Simulation summary

With DFT (PBEsol), we obtain for Ti3Co3Al2 [R32] (on the lattice of Mo3Co3Al2) a computed energy gap of 0.00 eV.